{"compound": "dissociation of N(CH3)2* into CH3NCH2* and H* on Si-terminated hexagonal MoSi2(10-11)", "method": "harmonic transition-state theory on optB88-vdW//rev-vdW-DF2", "remark": "the same calculation in rev-vdW-DF2 missed its lab check on barriers", "log10(kf/s⁻¹) at 200 °C": 3.5, "log10(kf/s⁻¹) at 300 °C": 5.2, "log10(kf/s⁻¹) at 400 °C": 6.4, "log10 of the backward rate constant in site⁻¹ s⁻¹ at 300 °C and unit coverages": 3.4}
{"compound": "removal of one fluorine atom from an isolated CH2FO molecule to leave HCHO", "system": "parent molecule: fluoromethoxy radical", "method": "r2SCAN-D4//ωB97X-D3(BJ)", "remark": "not checked against measurements", "D_0 [eV]": 2.16}